First-principles data

r²SCAN gives a Zn atom (bonded to 4 O at 1.91 to 2.04 Å) in amorphous InGaZnO4 of low density (5.24 g/cm³) (defect-free, quenched sample 7) (remark: such values missed their lab check; a learned potential made the glass) a ⁶⁷Zn quadrupole coupling C_Q (eQV_zz/h) of 21.1 MHz and a quadrupole asymmetry parameter η of 0.31.
optB88-vdW//rev-vdW-DF2 gives the reaction CHCHCHCO* → CHCHCH* + CO* on Rh(211) (remark: not checked against measurements) a surface reaction energy ΔE, each adsorbate in its own cell of -0.79 eV.
r2SCAN ΔSCF on r2SCAN+rVV10 geometries predicts that a Ru atom (bonded to 7 C, and to 2 Al of the surface) of intact adsorbed tricarbonyl(1,3-cyclohexadiene)ruthenium on bare RuAl(110) (coverage 1.00 per nm²) (remark: its lab check passed, but had no case like this; less sure for a transition metal in a compound) has a Ru 3d5/2 binding energy shift relative to the substrate peak of 1.61 eV, an initial-state contribution to the substrate-referenced ruthenium 3d5/2 binding-energy shift of 1.37 eV and a final-state (screening) contribution to the Ru 3d5/2 binding energy shift from the substrate line of 0.24 eV.
optB88-vdW//rev-vdW-DF2 predicts that the loss of one H atom from adsorbed CHCCHCHCHCHO to the Ru(0001) surface, leaving CHCCHCCHCHO* and H* (remark: the same calculation in rev-vdW-DF2 missed its lab check) has an activation energy (E_a) relative to the adsorbed reactant state of 0.42 eV.
rev-vdW-DF2 gives Ti(cyclo[CCHCHCHCH])(N(CH3)2)3 adsorbed on Si-terminated TiSi(210) (axes b < c < a) a d_max(C-N) within the adsorbate of 1.48 Å, an internal Ti-C bond length of the adsorbate of 2.27 Å and a r_max(C–C), adsorbate-internal bonds of 1.46 Å.
r2SCAN with HSE06 band edges gives an O_C center in 4H-silicon carbide (on the 2b site with 4 Si neighbours at a mean 1.88 Å) (remark: such peaks were too low in GaN) a luminescence band maximum for radiative capture of a hole by the defect with charge +1 of 1.64 eV.
r2SCAN+rVV10 predicts that Y–Sc co-doped polar o-phase Hf0.5Zr0.5O2 (Pca2_1) with Y on 6.25% and Sc on 6.25% of cation sites, compensated by vacancies on 3.12% of O sites (stress-free, one quasi-random Hf14Zr14Y2Sc2O62 cell) (remark: not checked against measurements; the polar phase is strongly distorted) has a computed bandgap energy (counting any defect levels) of 4.30 eV.
r2SCAN+rVV10 predicts that a free-standing (111) film of 3 cation layers cut from polar orthorhombic (Pca21) Hf0.5Zr0.5O2 (polar axis c, Hf and Zr in alternate planes, with 1 × (OH⁻ added on the positive face and H⁺ added on the negative face) per 45 Å² cell) (remark: not checked against measurements) has a cation Bader charge averaged over cation layer 1 (layer 1 at the positive polar face) of 2.65 e, a cation Bader charge averaged over cation layer 2 (layer 1 at the positive polar face) of 2.67 e and a cation Bader charge averaged over cation layer 3 (layer 1 at the positive polar face) of 2.65 e.
RPBE-D3//r2SCAN+rVV10 predicts that PCl3 adsorbed on OH-terminated amorphous HfO2 (6.7 OH nm⁻²) (coverage 0.84 per nm², intact) (remark: not checked against measurements; one small patch, and a learned potential made the glass) has an adsorbate binding energy E_b (more negative = stronger binding) of -0.72 eV.
B2GP-PLYP-D3(BJ)//ωB97X-D3(BJ) gives the gas-phase electron-impact dissociative ionization SnBr2I + e⁻ → I⁺ + SnBr2 + 2e⁻ (remark: not checked against measurements) a thermodynamic threshold energy at 0 K of 11.13 eV.
RPBE//rev-vdW-DF2 gives SiCl2N(CH3)2* dissociation to SiClN(CH3)2* + Cl* over the hexagonal MoSi2(10-11) surface with Si termination an activation energy (E_a) relative to the adsorbed reactant state of 0.38 eV.
LC-ωPBE-D3(BJ)/SMD//B3LYP-D4 predicts that the aqueous cleavage of the Ge-H bond of GeH(GeH3)2-H (a cluster model of germanium) by HF (6 further explicit waters, etchant at 1 mol/L, direct path with no adduct) (remark: this method missed its lab check; the change with temperature is unreliable; ωB97M-V's barriers for Ge and SiGe are far above those from measured etch rates) has a log10 of the Eyring rate constant per bond (s⁻¹) at 80 °C and 1 M etchant of -9.5.
RPBE on r2SCAN geometries gives Mg substituting for Ru in amorphous Ru50Ta50 (mean over sites) (remark: not checked against measurements; a learned potential made the glass; only 1 site gave a value; sites were chosen for an easy hop of the host's atom) an E_bind to an adjacent Ru vacancy (> 0 for attraction) of 0.06 eV and an E_m (hop into adjacent Ru vacancy) of 0.47 eV.
ωB97M-V/SMD//B3LYP-D4 gives the aqueous cleavage of the In-O bond of In(OH)2(H2O)-OIn(OH)2(H2O) (a cluster model of In2O3) by OH⁻ (3 further explicit waters, etchant at 1 mol/L, hydrolysis) (remark: this method missed its lab check; includes the metal's uptake of water; the metal may hold too few waters; forms with a further bridge, which can be much lower, were left out) an electronic complexation energy (reactant complex minus separated reactants) of -149.8 kJ/mol, an electronic barrier to In–O bond scission measured from the separated reactants of -117.3 kJ/mol and a product complex (PC) electronic energy relative to infinitely separated reactants of -118.1 kJ/mol.
RPBE//r2SCAN+rVV10 predicts that the reaction Si3H8(g) → Si2H5* + SiH3* (dissociative adsorption) at the two atoms of one dimer (bare Ge and bare Ge) on chlorine-passivated (2×1) reconstruction of the germanium (001) surface, outside the reaction site (2.56 nm² cell) (remark: r2SCAN+rVV10 missed its lab check on barriers; one fragment hasn't reached its own site; other bonds change too) has an energy barrier of the reverse step of 0.06 eV.
RPBE//rev-vdW-DF2 gives the surface reaction CoH(PF3)3_ads → Co(PF3)3_ads + H_ads on CoSi(100), Co/Si termination an activation energy (E_a) relative to the adsorbed reactant state of 0.31 eV.
CCSD(T)//ωB97X-D3(BJ) predicts that the gas-phase dissociative ionization e⁻ + BMe(OH2) → BMe + H2O⁺ + 2 e⁻ (remark: not checked against measurements) has a thermodynamic threshold energy at 0 K of 12.70 eV.
DD-PBE0 + transition-state theory with r2SCAN prefactors predicts that oxygen vacancy in amorphous In–Zn–O (In:Zn = 5:1) (174-atom sample no. 5) (remark: a learned potential made the glass; not checked against measurements; corrected for the glass's own relaxation) has a lg(D / cm² s⁻¹) at 100 °C for q = +2 of -14.9, a lg(D / cm² s⁻¹) at 200 °C for q = +2 of -12.3, a lg(D / cm² s⁻¹) at 300 °C for q = +2 of -10.6 and a lg(D / cm² s⁻¹) at 400 °C for q = +2 of -9.4.
optB88-vdW//rev-vdW-DF2 gives CCC(a) → C2(a) + C(a), IrAl(110), Al/Ir termination (remark: the same calculation in rev-vdW-DF2 missed its lab check) an activation energy (E_a) relative to the adsorbed reactant state of 1.37 eV.
RPBE//r2SCAN+rVV10 gives the reaction LaCp3 → C15H14La* + H* (by C-H scission; LaCp3 = tris(cyclopentadienyl)lanthanum) on W (110), bare (1.13 nm² cell) (remark: r2SCAN+rVV10 missed its lab check on barriers; crowded by its periodic images; the adsorbed molecule has a nearly broken bond) an activation barrier relative to the adsorbed state of 0.22 eV.
a collision-limit estimate on ωB97M(2)//PBE0-D3(BJ) gives the gas-phase reaction ZnMeI → ZnI + Me (remark: not checked against measurements) a log10 of the upper limit to the high-pressure-limit rate constant (s⁻¹) at 200 °C of -16.0, a log10 of the upper limit to the high-pressure-limit rate constant (s⁻¹) at 300 °C of -10.1 and a log10 of the upper limit to the high-pressure-limit rate constant (s⁻¹) at 400 °C of -5.9.
r2SCAN ΔSCF on HSE06 geometries predicts that a Si atom (bonded to 4 Si at 2.35 to 2.36 Å; 3.0 Å from the defect's centre; 6.5 Å into the Si from the interface) at interstitial H (charge +1; 7.6 Å into the Si from the interface) in a stack of SiO2 on Si(110) (remark: atoms' shifts narrowly missed their lab check; one small model of the interface; the frozen core made Si's shifts 12% too large in test molecules) has a Si 2p core-level shift relative to the mean binding energy inside defect-free Si of 0.41 eV.
r2SCAN+rVV10 gives the reaction Hf-O + HF → Hf-F + H-O of one molecule with one Hf-O bond in HfAl2O5 (amorphous) (at one 2.01 Å bond picked for a low transition state, with the attacked Hf bonded to 6 O, and the leaving O to 2 Al and 1 Hf at angles of 107° and 136° to the bond, in the product) (remark: a learned potential made the glass; other bonds change too; the molecule falls apart with no barrier; the attacked bond doesn't fully break) a Bader atomic charge Q of the attacked hafnium centre of 2.67 e, a leaving O Bader charge of -1.50 e, a net Bader charge on the reacting molecule's F of -0.78 e and a QTAIM charge of the transferred H atom of 0.68 e.
HSE06 (relaxed in HSE06) gives interstitial oxygen in amorphous indium gallium zinc oxide (In:Ga:Zn = 3:1:1) (at a site where it rests at charge 0 as a peroxide ion, with O bonded to Ga at 1.97 Å, In at 2.19 Å, and O bonded to Zn at 2.01 Å, In at 2.20 Å) (remark: a learned potential made the glass; not checked against measurements, and a related check on crystals missed; one site in one model) a (0/2−) charge transition level above the VBM of 1.64 eV.
RPBE//r2SCAN+rVV10 gives the etch step *YF2 + HCl(g) → *YF2-Cl + H (on 1 O) (HCl splitting its H-Cl bond) on fluorinated bixbyite Y2O3(111) at a bridging F coverage of 3.1 nm⁻² (1.94 nm² cell) (remark: not checked against measurements) a binding energy of the reactant to the surface (negative if bound) of 0.00 eV and an energy change on forming the product from the separated reactants of -1.12 eV.
r2SCAN+rVV10 gives SiH3(NiPr2) on O-precovered Mo(110) (half monolayer, threefold hollows, 2×1 periodicity) (coverage 0.89 per nm², intact) (remark: not checked against measurements; at best metastable, as a reacted form is lower in r2SCAN+rVV10) an adsorbate binding energy E_b (more negative = stronger binding) of -1.16 eV.
r²SCAN gives Ni on Sc's site in ScAl7N8 (space group Cm) (an ordered alloy) a Bader charge of the Ni atom in charge state +2 of 1.20 e, a Bader charge of the Ni atom in charge state +1 of 1.19 e, a Bader charge of the Ni atom in charge state 0 of 1.18 e, a Bader charge of the Ni atom in charge state -1 of 1.01 e and a Bader charge of the Ni atom in charge state -2 of 0.54 e.
r²SCAN predicts that a Zn atom (with a share of the trapped electrons; neighbours O at 1.95, 2.00 and 2.06 Å; nearest metal In at 2.68 Å; 2.48 Å from the defect) at interstitial H (charge -1; as a hydroxyl; nearest metals Ga at 2.4 Å, Zn at 2.5 Å, Zn at 2.6 Å, Ga at 2.8 Å and Ga at 3.0 Å) in amorphous In-Ga-Zn oxide (In:Ga:Zn = 1:1:4) (remark: not checked against measurements; a learned potential made the glass; it may ionize in a larger cell; metals trap two of the electrons, and in HSE06 such forms are almost never as stable as charge +1; without the cell's charged background, about 0.2 eV higher per unit of positive charge; with the core hole its sign may differ) has an initial-state chemical shift of the Zn 1s binding energy from its mean in the defect-free film of 0.78 eV and an initial-state contribution to the Zn 1s binding energy shift, referenced to the same atom with no defect present of 0.30 eV.
rev-vdW-DF2//r2SCAN+rVV10 gives the reaction Hf(NMe2)4 → C8H23HfN4* + H* (by C-H scission; Hf(NMe2)4 = tetrakis(dimethylamido)hafnium) at a full inhibitor layer of (dimethylamino)trimethylsilane (bound by SiMe3(NMe2) + H* → SiC3H9* + C2H7N; 2.5 per nm²) on disordered RuO2 adlayer on Ru(0001) with surface OH coverage of 3.8 per nm² (model of native RuOx on Ru) (1.57 nm² cell) (remark: not checked against measurements; its electronic state is in doubt; one patch of a glass that a learned potential made) a transition-state level, with the zero of energy at the separated reactants of 0.94 eV, an activation barrier relative to the adsorbed state of 1.54 eV, an E_TS(inhibited) − E_TS(uninhibited), each at its best site of 2.49 eV and a reaction energy from the separated reactants to the adsorbed products of 0.41 eV.
ωB97X-D3(BJ) predicts that the complexed product pair [MoOF3···SiF(NH2)3] from the reaction of MoOF4 with Si(NH2)3 in the gas phase (doublet; second reactant: a molecular model of a K centre, which is a threefold Si with an unpaired electron; surface modeled: silicon nitride) has an entropy with respect to the infinitely separated reactants (298 K, 1 bar) of -183.7 J/(mol K), a Mo···N separation in the shorter of the additional bonds joining the reactants of 2.23 Å, a Mayer BO (Mo-N, shorter additional reactant–reactant bond) of 0.46, a length of the longer additional bond between the reactants (Mo-N) of 2.54 Å, a Mo–N Mayer bond order (longer extra bond linking the reactants) of 0.26 and a net Hirshfeld charge on the first reactant moiety of -0.56 e.
ωB97M-V/SMD//B3LYP-D4 gives the aqueous Hf(OH)3-OHf(OH)3 + OH⁻ reaction (Hf–O cleavage, HfO2 cluster model) (no further explicit waters, etchant at 1 mol/L, hydrolysis) (remark: this method missed its lab check; the change with temperature is unreliable; the metal has fewer neighbors than in many solids, so may react far more easily than its film; the metal may hold too few waters; with so few waters the separated reactants lie too high, so the etchant seems too reactive; ωB97M-V's barriers on metals are below measured ones; forms with a further bridge, which can be much lower, were left out) an overall free-energy barrier ΔG‡ (80 °C, largest climb from the reactants or any earlier minimum) of 101.8 kJ/mol and a log10 of the Eyring rate constant per bond (s⁻¹) at 80 °C and 1 M etchant of -2.2.
ωB97M(2)//PBE0-D3(BJ) predicts that the gas-phase reaction GaF3(NCMe) → GaF3 + MeCN (NCMe: acetonitrile) (remark: this method missed its lab check) has a BDE at 298 K of 110.5 kJ/mol.